formula; symmetry; method; remark; enthalpy of formation [eV/atom]
monoclinic PtPdIr6Si4; Pm, #6; DFT (r2SCAN); -; -0.51
cubic NbCd3; Pm-3m, #221; MS0; -; 0.09
hexagonal CaHgAs; P63/mmc, #194; hybrid DFT (HSE06); doubtful: it includes the strain energy of another functional's geometry; -0.55
triclinic Hf4NbWSe6Te6; P1, #1; rVV10; -; -0.74
monoclinic Na2SiN2; C2/m, #12; DFT (LDA); doubtful: it includes the strain energy of another functional's geometry; -0.25
tetragonal Ba4Hf3O10; I4/mmm, #139; MACE-MPA-0 (machine-learned potential); -; -3.43
Cu2CdGeS4; Aem2; DFT (r2SCAN); -; -0.50
trigonal Ti2Si2CrC5; P3m1, #156; WC; doubtful: it includes the strain energy of another functional's geometry; 0.05